Simulation summary

* orthorhombic Hf₂Ga₂Al (Fdd2), neutral antisite aluminum on the hafnium sublattice (Al_Hf), 30-atom cell: r²SCAN average outward breathing displacement of the defect's nearest neighbours -0.004 Å, maximum atomic displacement in the host lattice 0.105 Å